At the hybrid DFT (HSE06) level, Ag on Mg's site in MgO (space group Fm-3m) (net spin 2 μB at charge +1 and 1 μB at charge 0) (remark: such values missed their lab check) shows an emission width at 0 K (electron capture at charge +1) of 0.70 eV.